HSE run on KLaFe₂O₆ (P4/mmm), Co substituting for Fe, site fraction 1/8 (remark: doubtful: it includes the strain energy of another functional's geometry) finished: ΔE_sub = 1.51 eV
r²SCAN-L run on ScS (P6₃/mmc), W substituting for Sc, site fraction 1/18 (remark: doubtful: it includes the strain energy of another functional's geometry) finished: ΔE_sub = 4.23 eV
DFT-LDA run on ordered Mg₀.₂₅Cd₀.₅Hg₀.₂₅S (Pm), Bi substituting for Mg, site fraction 1/4 (remark: doubtful: it includes the strain energy of another functional's geometry) finished: ΔE_sub = 3.85 eV
GGA-PBEsol run on Sr₄IrO₆ (R3̄c), vanadium substituting for Ir, site fraction 1/4 finished: ΔE_sub = -5.16 eV